First-principles data

formula  space group  case  theory  remark  result
c-boron nitride  -  $\mathrm{Cr_{B}}$ center, charge +1, spin 1, about Td symmetry, nucleus: Cr with 4 N at 1.77 Å, part of the defect and with the most spin  DFT-HSE06  not checked against measurements  ⁵³Cr quadrupole coupling constant 0.00 MHz
AlN (aluminium nitride)  -  $\mathrm{Cr_{Al}}$ center, charge -1, spin 2, about C3v symmetry, nucleus: Cr with 4 N at 2.03 to 2.07 Å, part of the defect and with the most spin  DFT-HSE06  not checked against measurements  ⁵³Cr quadrupole coupling constant -49.6 MHz; η$_{EFG}$ 0.00
C (carbon)  #227  $\mathrm{Cr_{C}}$ center, charge 0, spin 1, about Td symmetry, nucleus: Cr with 12 C at 1.78 to 2.57 Å, part of the defect and with the most spin  PBEsol on HSE06 geometries  not checked against measurements  ⁵³Cr quadrupole coupling constant 0.00 MHz